crystal; space group; functional; result
LaMoO5; P21/c; r²SCAN shifted to the HSE06 gap; "RI (long-wavelength limit) 1.95; high-frequency dielectric constant 3.79; refractive index at 589 nm 1.99; birefringence in the long-wavelength limit 0.028; Δn at 589 nm 0.028; constringence 29"
MgGa2TeS6; C2/c; r²SCAN shifted to the HSE06 gap; "RI (long-wavelength limit) 2.77; high-frequency dielectric constant 7.67; refractive index at 589 nm 3.13; birefringence in the long-wavelength limit 0.163; Δn at 589 nm 0.215; photon energy at which the direct absorption coefficient reaches 1 μm⁻¹ 2.40 eV"